{"compound": "InGaZnO₄ in a low-density amorphous state at 5.24 g/cm³", "system": "O atom (bonded to 3 Ga; 3.61 Å from the defect) at interstitial H (charge -1; as a hydroxyl; nearest metals In at 2.6 Å, In at 2.6 Å, Ga at 2.7 Å, Ga at 2.8 Å and In at 2.8 Å)", "method": "LAK on r²SCAN geometries", "remark": "such values missed their lab check; a learned potential made the glass; metals trap two of the electrons, and in HSE06 such forms are almost never as stable as charge +1", "C_Q (e²qQ/h) of ¹⁷O [MHz]": 4.24}